Computed values

We ran rev-vdW-DF2 on the dissociation of adsorbed SiH2 into adsorbed SiH and H on Ir(100) (remark: not checked against measurements) and found that its ΔE_rxn (species adsorbed separately) is -1.72 eV.
We ran r²SCAN+rVV10//rev-vdW-DF2 on the reaction Co(tmeda)Cl2* + Si(CH3)3* → Co(tmeda)Cl* + SiCl(CH3)3* on Co(0001) (tmeda: tetramethylethylenediamine) (remark: this method puts whole depositions too far uphill; a bond is so stretched that an adsorbate may be little more than its pieces; a pose with a barely broken bond is lower) and found that its ΔE_rxn (species adsorbed separately) is 1.16 eV.
We ran ωB97M-V//r²SCAN+rVV10 on the reaction CH3* + H* → CH4(g) (recombinative desorption) at two bonded surface atoms (Ga-CH3 and N-H) on otherwise clean GaAs(110) (1.35 nm² cell) (remark: not checked against measurements) and found that its net reaction energy to the desorbed, separated products is 1.01 eV, its E_rxn, adsorbed final state, no desorption is 0.78 eV and its E_des of the gaseous product is 0.23 eV.
When the dissociation step Mo(NH3)(PF3)3(ad) → Mo(PF3)3(ad) + NH3(ad) on β-Mo2N(001) with mixed Mo/N termination is calculated with r²SCAN+rVV10//rev-vdW-DF2 (remark: this method puts whole depositions too far uphill; the program warned about an electronic state), the ΔE_rxn (species adsorbed separately) is -0.39 eV.